1. tetragonal WMnPd14 [P4/mmm], neutral point defect V_Pd (site 4 of 5), supercell size: 32 atoms: HISS largest single-site spin moment (m_max) 4.523 μB
2. antifluorite Mg2Ge [Fm-3m], As substituting for Mg, 1 in 32: hybrid DFT (HSE06) largest single-site spin moment (m_max) 0.030 μB